Simulation summary

In3GeN in Pm-3m, at 12 GPa by HSE06 hybrid DFT → density of electronic states g(E) within roughly 0.2 eV on either side of the Fermi level 0.135 states/eV per atom